First-principles data

We ran r2SCAN+rVV10 on CeScBr6 (space group P-31m) and found that its μ0M is 0.042 T. When La6MnSb15 (space group Imm2, #44) is calculated with r2SCAN+rVV10, the electronic DOS at the Fermi energy is 0.29 per eV per atom. When CaUNbO6 (space group P-31c, #163) is calculated with r2SCAN+U, the total magnetic moment per atom is 0.11 μB/atom. When C7H13NO8 (space group P21) is calculated with r2SCAN+rVV10, the valence-band separation Ev1 − Ev2 is 0.00 eV.